DFT results

anatase-type zirconium oxide, -3% biaxial (110) strain at constant perpendicular cell length by GGA-PBEsol => calculated band gap 3.94 eV; vs lab value: unstrained ZrO2 (phase not stated): band gap 5.6 eV